DFT results

amorphous InGaZnO4 (cooled at 270 K/ps), In atom (with a share of the trapped electrons; neighbours O at 2.19, 2.21, 2.31 and 2.31 Å; nearest metal In at 2.83 Å; 3.45 Å from the defect) at interstitial H (charge -1; as a hydroxyl; nearest metals Ga at 2.5 Å, In at 2.7 Å, Zn at 3.0 Å, In at 3.4 Å and In at 3.5 Å) by HSE06 ΔSCF on r2SCAN geometries (remark: not checked against measurements; a learned potential made the glass; it may ionize in a larger cell; metals trap two of the electrons, and in HSE06 such forms are almost never as stable as charge +1; without the cell's charged background, about 0.2 eV higher per unit of positive charge) -> core-electron binding energy shift ΔCEBE of In 3d from the In mean in the defect-free film -0.79 eV